YAG (yttrium aluminium garnet) (space group Ia-3d, No. 230), Ba replacing Y (Ba_{Y})
functional: DD-RSH-CAM
remark: this charge state isn't settled
nearest-neighbor Ba-O distance (charge state +3): 2.44 Å
magnitude of the Ba displacement from its lattice site for defect charge +3: 0.28 Å